Simulation summary

crystal; symmetry; theory; result; experimental value
CsCu₂IBr₂; Cmcm; r2SCAN; "volumetric mass density 4.83 g/cm3; energy relative to the most stable decomposition products -8 meV atom⁻¹; cohesive energy of the solid 2.96 eV per atom"; -
TiMnNi₂Ga₂; P6₃/mmc; r2SCAN; "volumetric mass density 7.56 g/cm3; energy relative to the most stable decomposition products 21 meV atom⁻¹; cohesive energy of the solid 4.27 eV per atom; DOS at the Fermi level 0.46 per eV per atom"; -
alpha-silver metavanadate; C2/c; r2SCAN; "volumetric mass density 4.76 g/cm3; energy relative to the most stable decomposition products 5 meV atom⁻¹; cohesive energy of the solid 5.06 eV per atom"; AgVO3 (orthorhombic): density = 5200 kg/m³
Ag₂Cd(CN)₄; C2/m; r2SCAN; "volumetric mass density 3.57 g/cm3; energy relative to the most stable decomposition products 415 meV atom⁻¹; cohesive energy of the solid 4.74 eV per atom"; -
CeZn₃Al₆; P-6m2; r2SCAN; "volumetric mass density 4.64 g/cm3; cohesive energy of the solid 3.15 eV per atom; DOS at the Fermi level 0.54 per eV per atom"; -
RaMg₂Cl₆; P-31m; r²SCAN+rVV10; "volumetric mass density 3.23 g/cm3; energy relative to the most stable decomposition products 37 meV atom⁻¹; cohesive energy of the solid 3.90 eV per atom"; -
Sb2O3; Cmc21; r²SCAN+rVV10; "volumetric mass density 5.63 g/cm3; energy relative to the most stable decomposition products 20 meV atom⁻¹; cohesive energy of the solid 4.26 eV per atom"; Sb2O3 (phase not stated): density = 5.67 g/cm³ (printed as specific gravity), cohesive energy = 4.14 eV per atom (heats of formation)
AsPS2Br4; P1; r²SCAN+D4; "volumetric mass density 3.07 g/cm3; energy relative to the most stable decomposition products 175 meV atom⁻¹"; -